DFT results

Compound	Symmetry	System	Theory	Remark	Result
TiNb2C2	C2/c	Ag substituting for Ti, 1 in 6	OFR2	-	density of states within about 0.4 eV of the Fermi level 0.467 states/eV per atom
BaMgPt2Zn	I-4m2	-	HSE06	-	density of states within about 0.4 eV of the Fermi level 0.283 states/eV per atom
Ca2Pd4Ge3Si	P-4m2	neutral Si_i, cell size N_atoms = 30	HSE06	-	density of states within about 0.4 eV of the Fermi level 0.356 states/eV per atom
NbNiB2	Pnma	-	HSE12s	doubtful: the average over energy may be far from the value at the Fermi level itself, and can even change the other way	density of states within about 0.4 eV of the Fermi level 0.270 states/eV per atom
Ca2Au3Sn2	C2/m	neutral V_Ca (next to 6 Au, 2 Ca and 6 Sn), cell size N_atoms = 42	WC	-	density of states within about 0.4 eV of the Fermi level 0.352 states/eV per atom
CaRh2GeP	I4mm	-	rev-vdW-DF2	-	density of states within about 0.4 eV of the Fermi level 0.503 states/eV per atom
SrPdSb	P63/mmc	Bi_Sb, on 1 of 8 sublattice sites	WC	-	density of states within about 0.4 eV of the Fermi level 0.687 states/eV per atom
Cu2BiO4	I41/a	-	r2SCAN	-	density of states within about 0.4 eV of the Fermi level 0.296 states/eV per atom; spin polarisation near the Fermi level 63.51 %; largest spin moment on one atom 0.327 μB
MoBiO4	Pnc2	-	r2SCAN	doubtful: the average over energy may be far from the value at the Fermi level itself, and can even change the other way	density of states within about 0.4 eV of the Fermi level 0.156 states/eV per atom
Ta2Se3Te	P-6m2	-	SG4	-	density of states within about 0.4 eV of the Fermi level 0.737 states/eV per atom
NiIn6Bi2	P31m	-	AM05	-	density of states within about 0.4 eV of the Fermi level 0.468 states/eV per atom
LaCo2	P6/mmm	-	HSE06	-	density of states within about 0.4 eV of the Fermi level 0.477 states/eV per atom; spin polarisation near the Fermi level -24.63 %; largest spin moment on one atom 1.840 μB
Mg6InBi5	P-1	-	vdW-DF-cx	-	density of states within about 0.4 eV of the Fermi level 0.364 states/eV per atom
MgVRu2	P4/mmm	-	TASK	-	density of states within about 0.4 eV of the Fermi level 0.616 states/eV per atom
AgInSe2	R-3m	Ta_Ag, on 1 of 13 sublattice sites	PBEsol	-	density of states within about 0.4 eV of the Fermi level 0.248 states/eV per atom
Ca2Ni3AgSb4	P-4m2	-	r2SCAN	-	density of states within about 0.4 eV of the Fermi level 0.461 states/eV per atom
GeSi7	R-3m	-	BLYP	-	density of states within about 0.4 eV of the Fermi level 0.465 states/eV per atom
HfTiRh6	P4/mmm	neutral Ti_Hf, cell size N_atoms = 32	PBEsol	-	density of states within about 0.4 eV of the Fermi level 0.914 states/eV per atom
TiPd6In	P4/mmm	Nb_Ti, on 1 of 4 sublattice sites	HSE06	-	density of states within about 0.4 eV of the Fermi level 0.178 states/eV per atom
Ta5VSn2	P-4m2	Hf_V, on 1 of 4 sublattice sites	TM	-	density of states within about 0.4 eV of the Fermi level 1.036 states/eV per atom
Sc4Pt2PdCu	R-3m	neutral Pd_Pt, cell size N_atoms = 32	HSE06	-	density of states within about 0.4 eV of the Fermi level 0.476 states/eV per atom
In2Al2N3Sb	Pm	-	r2SCAN+D3(BJ)	-	density of states within about 0.4 eV of the Fermi level 0.130 states/eV per atom
Nb8As3P5	Cmm2	neutral As_P (site 2 of 3), cell size N_atoms = 32	r2SCAN	-	density of states within about 0.4 eV of the Fermi level 0.241 states/eV per atom
Sr2IrPt	R3m	-	TM	-	density of states within about 0.4 eV of the Fermi level 0.884 states/eV per atom